Computed values

the chlorine-on-oxygen substitutional defect in InGaZnO₄ (amorphous, low density, 5.24 g/cm³) (at the oxygen site bound to gallium at 1.81 and 1.86 Å and to zinc at 2.00 Å before defect formation) was studied in DD-PBE0 (remark: a learned potential made the glass; not checked against measurements; one site in one model; the ion has left its site, so it's more like an interstitial near a neutral vacancy), where its transition level below conduction band (+1/-1) equals -0.04 eV.

a substitutional nitrogen impurity (N_O) in amorphous In-Ga-Zn-O of composition In:Ga:Zn = 1:4:1 (O site originally coordinated by three Ga atoms at 1.88, 1.89 and 2.00 Å) was studied in DD-PBE0 (remark: a learned potential made the glass; not checked against measurements, and a related check on crystals missed; a single hole may be bound too weakly; one site in one model; may include the glass's own relaxation), where its transition level below conduction band (0/-1) equals 2.11 eV and its transition level above valence band (0/-1) equals 2.05 eV.

interstitial oxygen in amorphous indium zinc oxide (In:Zn = 5:1) (at a site where it rests at charge 0 as a peroxide ion, with O bonded to In at 2.31 Å, In at 2.36 Å, In at 2.42 Å, and O bonded to Zn at 2.06 Å, In at 2.20 Å, In at 2.39 Å) was studied in DD-PBE0 (remark: a learned potential made the glass; not checked against measurements, and a related check on crystals missed; a single hole may be bound too weakly; one site in one model; a lower form of another sort isn't counted), where its transition level below conduction band (0/-1) equals -0.05 eV, its transition level below conduction band (-1/-2) equals 1.23 eV, its transition level above valence band (0/-1) equals 2.71 eV and its transition level above valence band (-1/-2) equals 1.43 eV.

Within HSE06, interstitial hydrogen in amorphous indium zinc oxide (In:Zn = 1:1) (independent structural model 2 with 162 atoms) (remark: a learned potential made the glass; not checked against measurements; the RPA puts such levels lower in energy; the trap may ionise in a larger cell) is found to have a transition level below conduction band (+1/-1, between each charge's most stable site) of -0.69 eV.

Within HISS, O_i in a-In-Ga-Zn-O (In:Ga:Zn = 2:3:1) (site that at defect charge 0 hosts a peroxo group, with two O–In bonds of 2.16 and 2.26 Å from one O and two of 2.16 and 2.24 Å from the other) (remark: a learned potential made the glass; not checked against measurements, and a related check on crystals missed; one site in one model) is found to have a transition level below conduction band (0/-2) of 1.84 eV and a transition level above valence band (0/-2) of 1.82 eV.

a substitutional fluorine impurity (F_O) in amorphous In-Ga-Zn-O of composition In:Ga:Zn = 2:1:1 (original O-site coordination: 1 Ga + 2 In at 1.87, 2.05 and 2.14 Å, respectively) was studied in DD-PBE0 (remark: a learned potential made the glass; not checked against measurements; one site in one model; includes a lasting rearrangement of the glass), where its transition level below conduction band (+1/-1) equals -0.09 eV.

interstitial oxygen in amorphous indium zinc oxide (In:Zn = 1:3) (at a site where it rests at charge 0 as a peroxide ion, with O bonded to Zn at 1.98 Å, In at 2.13 Å, and O bonded to Zn at 1.95 Å, Zn at 2.16 Å, Zn at 2.19 Å) was studied in r2SCAN (remark: a learned potential made the glass; not checked against measurements, and a related check on crystals missed; the RPA puts such levels lower in energy; one site in one model), where its transition level below conduction band (0/-2) equals 0.63 eV.

Within HSE06 (relaxed in HSE06), one N atom replacing one O atom in a-Ga₂O₃ (O site originally coordinated by three Ga atoms at 1.85, 1.85 and 1.96 Å) (remark: a learned potential made the glass; not checked against measurements, and a related check on crystals missed; one site in one model) is found to have a transition level below conduction band (+1/0) of 1.53 eV, a transition level below conduction band (0/-1) of 1.25 eV, a transition level above valence band (+1/-1) of 2.31 eV, a transition level above valence band (+1/0) of 2.17 eV and a transition level above valence band (0/-1) of 2.46 eV.

Within DD-PBE0, a molecule of O₂ occupying an interstice in an amorphous oxide of In and Ga in the atomic ratio 2:1 (void-adjacent site where it sits as triplet O₂ in charge state 0, one O not bonded to any metal, the other bonded to In at 2.62 Å) (remark: a learned potential made the glass; not checked against measurements, and a related check on crystals missed; one site in one model) is found to have a transition level below conduction band (0/-2) of 1.12 eV, a transition level below conduction band (0/-1) of 1.06 eV and a transition level below conduction band (-1/-2) of 1.18 eV.

Within HISS, amorphous indium zinc oxide (1:2 In:Zn) with one O replaced by N (in place of an O atom that was bonded to two Zn (1.96, 2.03 Å) and two In (2.06, 2.46 Å)) (remark: a learned potential made the glass; not checked against measurements, and a related check on crystals missed; a single hole may be bound too weakly; one site in one model) is found to have a transition level below conduction band (+1/0) of 0.90 eV, a transition level below conduction band (0/-1) of 0.94 eV, a transition level above valence band (+1/0) of 1.94 eV and a transition level above valence band (0/-1) of 1.89 eV.

Within HSE06, H_i in a-In-Ga-Zn-O (In:Ga:Zn = 10:1:1) (independent structural model 7 with 177 atoms) (remark: a learned potential made the glass; not checked against measurements; the RPA puts such levels lower in energy) is found to have a transition level below conduction band (+1/-1, between each charge's most stable site, counting only the hydride at -1) of -1.03 eV and a transition level below conduction band (+1/-1, between each charge's most stable site) of -0.70 eV.

Within DD-PBE0, amorphous indium gallium oxide (1:1 In:Ga) with one O replaced by F (in place of an O atom that was bonded to two Ga (1.98, 2.04 Å) and two In (2.16, 2.54 Å)) (remark: a learned potential made the glass; not checked against measurements; one site in one model) is found to have a transition level below conduction band (+1/-1) of -0.43 eV.

Within HISS, self-trapped holes (a peroxide at charge +2) in amorphous Ga-Zn oxide (Ga:Zn = 1:2) (on atoms within a few Å of an O site at the top of the valence band, originally bonded to Zn at 1.81 Å, Zn at 1.89 Å, Zn at 1.89 Å) (remark: a learned potential made the glass; not checked against measurements, and a related check on crystals missed; one site in one model) is found to have a transition level below conduction band (+2/0) of 2.46 eV and a transition level above valence band (+2/0) of 1.25 eV.

a doubly H-occupied O vacancy in amorphous indium gallium zinc oxide (In:Ga:Zn = 1:2:1) (mean across sites) was studied in r2SCAN (remark: a learned potential made the glass; not checked against measurements; the RPA puts such levels lower in energy), where its transition level below conduction band (+2/0) equals -0.70 eV and its transition level below conduction band (+2/0, after any downhill hop at each charge) equals -0.60 eV.

Within HSE06, Cr on B's site in free-standing monolayer h-BN (remark: the conduction band edge is a weakly bound state; such values missed their lab check) is found to have a transition level below conduction band (+1/0) of 5.88 eV and a transition level below conduction band (0/-1) of 0.83 eV.

Within HSE06 (relaxed in HSE06), interstitial oxygen in amorphous indium zinc oxide (In:Zn = 2:1) (mean across sites) (remark: a learned potential made the glass; not checked against measurements, and a related check on crystals missed; the RPA puts such levels lower in energy) is found to have a transition level below conduction band (0/-2) of 0.59 eV.

Within HSE06 (relaxed in HSE06), O_i in a-In-Ga-Zn-O (In:Ga:Zn = 4:1:1) (mean across sites) (remark: a learned potential made the glass; not checked against measurements, and a related check on crystals missed) is found to have a transition level below conduction band (0/-1) of 0.40 eV, a transition level below conduction band (-1/-2) of 1.10 eV, a transition level above valence band (0/-2) of 1.56 eV, a transition level above valence band (0/-1) of 1.91 eV and a transition level above valence band (-1/-2) of 1.20 eV.

N on O's site in amorphous In-Ga-Zn oxide (In:Ga:Zn = 3:1:2) (at an O site originally bonded to In at 2.08 Å, In at 2.09 Å, In at 2.12 Å) was studied in r2SCAN (remark: a learned potential made the glass; not checked against measurements, and a related check on crystals missed; a single hole may be bound too weakly; one site in one model; in a larger cell the conduction band may take its electrons), where its transition level below conduction band (0/-1) equals -0.04 eV and its transition level above valence band (0/-1) equals 1.11 eV.